When Y2CdS4 thiospinel (+1.5% biaxial strain in the (001) plane) is calculated with DFT-PBEsol, the min. optical phonon freq. at Γ (imag. as negative) is 51.92 cm^-1. When Cs2BaSi4 [Ima2] is calculated with PET-OMat-S (machine-learned potential), the min. optical phonon freq. at Γ (imag. as negative) is -33.91 cm^-1. When CuPt-type InGaAs2 (+2% biaxial strain in the (0001) plane, other dimensions held) is calculated with DFT-PBEsol, the min. optical phonon freq. at Γ (imag. as negative) is 49.20 cm^-1. We ran SevenNet-0 (machine-learned potential) on KInF4 [I4/mcm] (remark: doubtful) and found that its min. optical phonon freq. at Γ (imag. as negative) is -139.5 cm^-1. When InYO3 [P3m1] is calculated with MACE-MPA-0+D3(BJ) (machine-learned potential), the min. optical phonon freq. at Γ (imag. as negative) is 111.0 cm^-1. We ran DFT-PBE on InGaTe2 [I4/mcm] and found that its min. optical phonon freq. at Γ (imag. as negative) is -47.21 cm^-1. We ran PET-OMat-S (machine-learned potential) on Pd4AuCuSn2 [Amm2] and found that its min. optical phonon freq. at Γ (imag. as negative) is 45.68 cm^-1. We ran PBE+D3(BJ) on ZrSSe [P3m1] (on the lattice of SnSSe) and found that its min. optical phonon freq. at Γ (imag. as negative) is 112.9 cm^-1.